Computed values

compound; symmetry; system; theory; remark; result; observed
Mg₂GeO₄; I4̄2d; -; TASK; -; computed direct band gap 5.683 eV; Mg2GeO4 (spinel, Fd-3m): optical gap = 5.1 eV (film, spectroscopic ellipsometry)
TaPd; P4/nmm; uniaxial strain ∥ [100]: +1%; PET-OMat-S (machine-learned potential); -; "energy relative to the unstrained structure 0.141 meV atom⁻¹; uniaxial stress σ (positive in tension) 0.248 GPa"; -
Mg₄HfAg₅; P4/mmm; -; DFT (r2SCAN); -; "optical reflectivity at a wavelength of 589 nm 57.56 %; RI at 589 nm 2.463; 589 nm extinction coefficient 3.350; RI at 193 nm 0.895; 193 nm extinction coefficient 1.483"; -
MnPtCo₃Ni₃; Amm2; -; PET-OMat-S (machine-learned potential); -; bulk modulus 170 GPa; -
WTa₂S₄Se₂; P3m1; -; HSE06+D3(BJ); -; electronic density of states near the Fermi level (within about 0.2 eV) 0.393 states/eV per atom; -
PdIn₂F₅; P4/mmm; (001) biaxial strain, ε = +2%; DFT (r2SCAN); -; "RI at 193 nm 1.105; 193 nm extinction coefficient 1.288"; -
Ta₃W₂Mo₃; Pmmm; (001) biaxial strain, ε = +2%; revTPSS; doubtful; "RI at 589 nm 3.497; 589 nm extinction coefficient 3.300"; -
CaPdCuGa₂; I4̄m2; -; WC; -; electronic density of states near the Fermi level (within about 0.2 eV) 0.449 states/eV per atom; -
VNbO₄; Cmm2; FM configuration; EV93; -; magnetization M 0.33 μ_B/atom; -
SrHg₂InBi; C2/m; (010) biaxial strain, ε = +1%; hybrid DFT (HSE06); -; computed bandgap energy 0.00 eV; -
Fe4CoNi15; P4/mmm; -3% uniaxial strain along [110]; SevenNet-l3i5 (machine-learned potential); -; volume 10.9 Å³/atom; -
Be₂HgZn₂Te₅; I4̄m2; -; DFT (r2SCAN); -; computed direct band gap 1.503 eV; -